Simulation summary

[HISS] Si vacancy near the SiO2/Si(001) interface (model 2), at a depth of 2.7 Å in the Si from interface 1 (remark: one site in one model; shallow levels aren't counted; includes a wider rearrangement of the stack): q(EF = E_VBM), Si = 1 e, thermodynamically stable charge state for EF at the Si CBM = -1 e